Within r2SCAN meta-GGA, a (10-10) slab of Au5Al (P-62m, no. 189) (4.3 Å thin film) (remark: doubtful) is found to have a N(E) within ~0.2 eV of E_F of 0.295 states/eV per atom.

Within DFT (PBEsol), MgSc3Fe2 (P4/mmm, no. 123) is found to have a N(E) within ~0.2 eV of E_F of 1.008 states/eV per atom.

A (11-20) slab of HfTiN2 (P6_3/mmc, no. 194) (7.7 Å thin film) was studied in r2SCAN meta-GGA, where its N(E) within ~0.2 eV of E_F equals 0.372 states/eV per atom.

Hf4AuGaN2 (P-6m2, no. 187) was studied in r2SCAN meta-GGA, where its N(E) within ~0.2 eV of E_F equals 0.309 states/eV per atom.

Within DFT (PBEsol), a (110) slab of Ti3Mo2Co (P4/mmm, no. 123) (8.7 Å thin film) is found to have a N(E) within ~0.2 eV of E_F of 1.181 states/eV per atom and a maximum atom-resolved spin moment of 0.000 μB.

Within r²SCAN+SOC, ScZr4Cu (P4/mmm, no. 123) is found to have a N(E) within ~0.2 eV of E_F of 1.153 states/eV per atom.

Within HSE06 hybrid DFT, a (100) slab of LaCoAl (Pbcm, no. 57) (11.1 Å thin film) is found to have a N(E) within ~0.2 eV of E_F of 0.518 states/eV per atom.

Within r2SCAN meta-GGA, a (010) slab of Ba2PtSi (Amm2, no. 38) (7.5 Å thin film) is found to have a N(E) within ~0.2 eV of E_F of 0.900 states/eV per atom.

Ir2Rh3 (P2_1/m, no. 11) was studied in TM, where its N(E) within ~0.2 eV of E_F equals 1.135 states/eV per atom.

Within HSE06 hybrid DFT, a (10-10) slab of Sc3RhAl3Sn2 (P-62m, no. 189) (12.0 Å thin film) is found to have a N(E) within ~0.2 eV of E_F of 0.326 states/eV per atom.

Within DFT (PBEsol), a thin film exposing the (100) face of ScHfCu (~8 Å thick, outermost Cu replaced by Li) (remark: doubtful) is found to have a N(E) within ~0.2 eV of E_F of 1.328 states/eV per atom and a maximum atom-resolved spin moment of 0.217 μB.

A (010) slab of La5Ag4 (C2/m, no. 12) (4.0 Å thin film) was studied in r2SCAN meta-GGA, where its N(E) within ~0.2 eV of E_F equals 1.371 states/eV per atom.

A (010) slab of La2C2O (C2/c, no. 15) (6.4 Å thin film) was studied in HSE06 hybrid DFT, where its N(E) within ~0.2 eV of E_F equals 0.353 states/eV per atom.

Pt3Ag2 (I4/mmm) was studied in HISS, where its N(E) within ~0.2 eV of E_F equals 0.701 states/eV per atom.

Within vdW-DF2, MgGa (P-6m2, no. 187) is found to have a N(E) within ~0.2 eV of E_F of 0.369 states/eV per atom and a mean Fermi velocity ⟨v_F⟩ of 12.05 10⁵ m/s.

A (110) slab of Gd2AgZn (P4/mmm, no. 123) (7.6 Å thin film) was studied in BEEF-vdW, where its N(E) within ~0.2 eV of E_F equals 1.643 states/eV per atom, its spin polarization near the Fermi level equals -31.50 % and its maximum atom-resolved spin moment equals 6.833 μB.

Within r2SCAN meta-GGA, a (10-11) slab of TiNi6Ge6 (P6/mmm, no. 191) (7.5 Å thin film) is found to have a N(E) within ~0.2 eV of E_F of 0.726 states/eV per atom and a maximum atom-resolved spin moment of 0.009 μB.

A (101) slab of Mg4AlSn (P4/mmm, no. 123) (7.7 Å thin film) was studied in vdW-DF-C09, where its N(E) within ~0.2 eV of E_F equals 0.239 states/eV per atom.

Within r2SCAN meta-GGA, a (10-10) slab of Ti3Mo3Ge2Si (P-62m, no. 189) (12.0 Å thin film) is found to have a N(E) within ~0.2 eV of E_F of 0.714 states/eV per atom.

A (100) slab of LaPt2Ge (Pnma, no. 62) (3.8 Å thin film) was studied in DFT (PBEsol) (remark: doubtful), where its N(E) within ~0.2 eV of E_F equals 0.580 states/eV per atom.

An ultrathin sheet of ZrTiTe4 (C2/m, no. 12) (1L nanosheet) was studied in rev-vdW-DF2 (remark: doubtful), where its N(E) within ~0.2 eV of E_F equals 0.374 states/eV per atom.

Zr3Rh2PdAl3 (P-62m, no. 189) was studied in rev-vdW-DF2, where its N(E) within ~0.2 eV of E_F equals 0.487 states/eV per atom.

Within optB88-vdW, a (001) film of Mn4GeS8 (about 14 Å thick (on the ordered crystal's own axes)) is found to have a N(E) within ~0.2 eV of E_F of 0.387 states/eV per atom, a spin polarization near the Fermi level of 59.90 % and a maximum atom-resolved spin moment of 1.422 μB.

Mg5Rh4In (P4/mmm, no. 123) was studied in r2SCAN meta-GGA, where its N(E) within ~0.2 eV of E_F equals 0.441 states/eV per atom.

Within AM05, LaTa2Fe3 (P4/mmm, no. 123) is found to have a N(E) within ~0.2 eV of E_F of 0.858 states/eV per atom.

Within r2SCAN meta-GGA, Nb4W3 (R-3m, no. 166) is found to have a N(E) within ~0.2 eV of E_F of 0.782 states/eV per atom.

Within WC, a (110) slab of ZrNiB4 (Cmmm, no. 65) (11.2 Å thin film) is found to have a N(E) within ~0.2 eV of E_F of 0.328 states/eV per atom.

Within HSE03, a (100) slab of BaMnP (P4/nmm, no. 129) (3.8 Å thin film) is found to have a N(E) within ~0.2 eV of E_F of 0.456 states/eV per atom and a maximum atom-resolved spin moment of 3.365 μB.

A (100) slab of NiAgCu2 (I4/mmm, no. 139) (3.7 Å thin film) was studied in TM, where its N(E) within ~0.2 eV of E_F equals 0.564 states/eV per atom.

Within optB86b-vdW, the (10-11) surface of La2Pd6Al (R-3m) (9.6 Å film) is found to have a N(E) within ~0.2 eV of E_F of 0.375 states/eV per atom.

Within DFT (PBEsol), a (101) slab of Ag4Al3 (I4/mmm, no. 139) (8.5 Å thin film) is found to have a N(E) within ~0.2 eV of E_F of 0.325 states/eV per atom.

A (100) slab of AuAl8 (I4/mmm, no. 139) (8.5 Å thin film) was studied in LDA (VWN) (remark: doubtful), where its N(E) within ~0.2 eV of E_F equals 0.403 states/eV per atom.